With r2SCAN, we obtain for Fe4InGa (space group P-3m1) (2 + 2 superlattice) a cell volume per atom of 13.6 Å^3/atom.
Calculations on La2Y2GePTe2 (space group Cmmm) (1:1 superlattice) with PET-MAD-S 1.6 (machine-learned potential) yield a formation energy from the elements of -1.52 eV atom⁻¹.
Calculations on CaBiSbO4 (space group Cm) (1:1 superlattice) with revM06 yield a threshold energy for strong absorption (10 per micrometer) of 5.530 eV, a reflectance (589 nm) of 12.70 %, a refractive index at 589 nm of 2.107, an extinction coefficient at 589 nm of 0.000, a refractive index at 193 nm of 3.080 and an extinction coefficient at 193 nm of 0.633.
Calculations on La2Ni4InPb (space group P2/m) (2:2 superlattice) with PBEsol yield a cell volume per atom of 19.2 Å^3/atom.
Calculations on Cu4TiGeS6 (space group Cm) with optPBE-vdW (remark: doubtful: it includes the strain energy of another functional's geometry) yield a formation energy from the elements of -0.64 eV atom⁻¹.
Calculations on Ba2SrMgSe2S2 (space group Pm) (1 + 1 superlattice) with MACE-MPA-0 (machine-learned potential) yield a highest Γ-point phonon frequency of the simulation cell of 226.1 1/cm.
Calculations on Ru2P2SeS (space group P-1) (4:4 superlattice) with PBEsol yield a cell volume per atom of 15.4 Å^3/atom.
With PET-OMAD-S (machine-learned potential), we obtain for Ti4CdAu (space group P4/mmm) (1:1 superlattice) a formation energy from the elements of -0.23 eV atom⁻¹.